Computed values

PBEsol predicts that a (010)-oriented surface of Hg2CdTe3 (Cc) (13.8 Å film) has a surface energy γ of 0.22 J m⁻².
MACE-MPA-0 (machine-learned potential) gives a (11-20)-oriented surface of MnYCsBr6 (P312) (3.5 Å film) a surface energy γ of 0.13 J m⁻².